Task: estimate the B3LYP-D4/C-PCM with no outer waters result for Co(C6H5N3)2(H2O)4²⁺ (aq) (octahedral, quartet, ligand bound by 2 ring N, protonated at ring N ×2; ligand, in any protonation state: benzotriazole).
Answer: shortest bond length from Co to the ligand's ring N 2.101 Å, longest bond length from Co to the ligand's ring N 2.110 Å, r_min(Co–O_water) 2.129 angstrom and largest Co–Ow bond distance 2.158 angstrom